Cs2Te (space group Pnma) by HSE06 → calculated energy gap 2.6 eV; vs measured: band gap 3.3 eV
Ag8HfIn7Se8Te8 (space group C2, monoclinic) by HSE06 → calculated energy gap 0.0 eV
MgNa2O4Si (space group Pc, monoclinic) by HSE06 → calculated energy gap 5.7 eV
MoN2Ti (space group Pmmn, orthorhombic) by HSE06 → calculated energy gap 0.0 eV
InTe2 (space group P-3m1, trigonal) by r²SCAN → calculated energy gap 0.0 eV
As3Be2Ge2P (space group C2, monoclinic) by DD-RSH-CAM with spin-orbit coupling → calculated energy gap 1.2 eV
Be2P3SbSn2 (space group C2, monoclinic) by HSE06 → calculated energy gap 1.0 eV
Mg3InGaO6 (space group R3m) by HSE06 with spin-orbit coupling → calculated energy gap 3.8 eV